Calculated properties

Calculations on [SrF(OH)(H2O)6] in aqueous solution (distorted dodecahedral, singlet) with B3LYP-D4/C-PCM with no outer waters yield a strontium–fluorine bond length of 2.510 Å, a Sr–OH bond length of 2.471 Å, a minimum Sr–O(H2O) bond distance of 2.610 Å and a max. strontium–water bond length r(Sr–O_w) of 2.771 Å.